As3 Ga2 In4 N3 in Cm, No. 8; PET-OMAD-S (machine-learned potential); average volume per atom 19.5 Å³ per atom
Mg1 O2 Sn1 in P2_1/m, No. 11; PET-MAD-S 1.6+D3(BJ) (machine-learned potential); average volume per atom 15.6 Å³ per atom
Ca1 Li4 Mg1 Si2 in R3m, No. 160, -1% biaxial strain in the (0001) plane; DFT-PBEsol; average volume per atom 18.2 Å³ per atom
Si1 Sn1 in P-3m1, No. 164; MS2; average volume per atom 26.8 Å³ per atom